According to ωB97X-D3(BJ), gaseous SiH2FBr⁻ (doublet, anion of: bromofluorosilane) has a Hirshfeld N_α − N_β for the F atom of 0.09 and a Hirshfeld N_α − N_β for the Br atom of 0.18.